Simulation summary

Crystal & Case & Method & Remark & Result \\
\hline
aqueous cleavage of the Si-O bond of Si(OSiH3)2(SiH3)-OSiH3 (a cluster model of silicon's native oxide) by acid hydrolysis with H3O⁺ & microsolvated by 3 extra waters, 1 mol/L etchant, direct reaction without forming an adduct, not the most favorable path found & LC-ωPBE-D3(BJ)/SMD//B3LYP-D4 & this method missed its lab check; probably too high, as the hydronium must stay beside the bond & Gibbs energy barrier at 25 °C (largest rise from the reactants or any minimum reached first) 100.3 kJ/mol \\
aqueous In-Sb scission with OH⁻ as the etching species (InCl2(H2O)-SbH2 cluster for InSb) & microsolvated by 3 additional H2O, c(etchant) = 1 mol/L, bond hydrolysis & r2SCAN-D4/SMD//B3LYP-D4 & this method missed its lab check; the metal has fewer neighbors than in many solids, so may react far more easily than its film; the metal may hold too few waters; ωB97M-V's barriers on metals are below measured ones & Gibbs energy barrier at 25 °C (largest rise from the reactants or any minimum reached first) 111.8 kJ/mol; log10 of the Eyring rate per bond in s⁻¹ (25 °C, 1 mol/L of etchant) -6.8 \\
neutral hydrolysis of the P–O bond in PO(OH)2-OPO(OH)2 (a cluster model of phosphosilicate glass) in aqueous solution & microsolvated by 3 additional waters, in pure water, direct adduct-free channel & LC-ωPBE-D3(BJ)/SMD//B3LYP-D4 & this method missed its lab check & Gibbs energy barrier at 25 °C (largest rise from the reactants or any minimum reached first) 101.9 kJ/mol; log10 of the Eyring rate per bond in s⁻¹ (25 °C, in pure water) -5.1 \\
the aqueous cleavage of the Si-O bond of SiF3-OB(OH)2 (a cluster model of borosilicate glass) by HF2⁻ & 3 further explicit waters, etchant at 1 mol/L, a second alternative to the lowest path found, associative path & r2SCAN-D4/SMD//B3LYP-D4 & this method missed its lab check; rough, as a constrained structure stands in for a saddle & Gibbs energy barrier at 25 °C (largest rise from the reactants or any minimum reached first) 22.0 kJ/mol \\